HSE predicts that KAgZn$_{3}$O$_{4}$ (#8) (+1.6% (010) biaxial strain) has a longest center-to-vertex distance in the Ag coordination polyhedron of 2.345 Å and a lattice strain perpendicular to the (010) planes of -1.308 %.
r²SCAN predicts that BaAgZn2Ga (Imm2) (at 2 GPa) has a longest center-to-vertex distance in the Ag coordination polyhedron of 2.640 Å and a relative volume change of -3.480 %.
r²SCAN gives Zr$_{2}$Co$_{2}$Ag (#71) (-1.5% (001) biaxial strain) a longest center-to-vertex distance in the Ag coordination polyhedron of 2.589 Å and a lattice strain perpendicular to the (001) planes of 1.536 %.
r²SCAN predicts that Ti2AgAl3 (Cmmm) (+0.75% biaxial strain in the (010) plane) has a longest center-to-vertex distance in the Ag coordination polyhedron of 2.884 Å and a lattice strain perpendicular to the (010) planes of -0.572 %.